DFT results

- hydroxylated monoclinic ZrO2(-111), with 4.5 bridging OH per nm², surface Zr atom (bonded to 8 O; 1.9 Å below the adsorbate-free surface's top heavy atom) beside reacted B2H6 (rearranged), coverage 0.75 per nm²: PBEsol ΔSCF on r2SCAN+rVV10 geometries (remark: its lab check passed, but had no case like this; its calibration, in a metal, may not carry over; other products may be lower; less sure for a transition metal in a compound) Zr 3d5/2 BE (vs. E_vac of the adsorbate-free surface, one-point calibration to experiment) 186.00 eV